Computed values

GGA-PBEsol gives a neutral Cu vacancy (V_{Cu}) in Ag3Cu2 [R-3m] (35-atom cell, Ag-rich) an E_f of 1.26 eV.
r²SCAN gives a neutral As self-interstitial (As_{i}) in Ca2Cu2AsSb [P-6m2] (24-atom cell, from the pure elements) an E_f of 1.61 eV.
rev-vdW-DF2 predicts that a neutral N vacancy in Sr4Au2N [I4/mmm] (35-atom cell, from the pure elements) (remark: doubtful: it includes the strain energy of another functional's geometry) has an E_f of 1.42 eV.
r²SCAN predicts that a neutral Ni vacancy (V_{Ni}) (site 1 of 2) in Ni2AgCuAl6 [P3m1] (40-atom cell, from the pure elements) has an E_f of 2.06 eV.
PET-MAD-S 1.6 (machine-learned potential) predicts that a neutral K vacancy (V_{K}) in K2TiRuO6 [Fm-3m] (40-atom cell, from the pure elements) has an E_f of 4.08 eV.
PET-OMat-S+D3(BJ) (machine-learned potential) predicts that a neutral Pt vacancy in Hf3PtSe8 [P-3m1] (48-atom cell, from the pure elements) has an E_f of 3.31 eV.
HSE predicts that neutral Si on the Co site (Si_{Co}) (12-fold site) in Co6ZrSi4 [P-6m2] (33-atom cell, from the pure elements) (remark: doubtful: it includes the strain energy of another functional's geometry) has an E_f of 0.55 eV.
HSE gives neutral Sn on the Mg site (Sn_{Mg}) (4-fold site) in Mg4SnSiO8 [C2/m] (28-atom cell, from the pure elements) an E_f of 4.84 eV.